First-principles data

According to HISS, AgPdLa2Ge2 (P-6m2, hexagonal) has a DOS within ~0.2 eV of E_F of 0.317 states/eV per atom.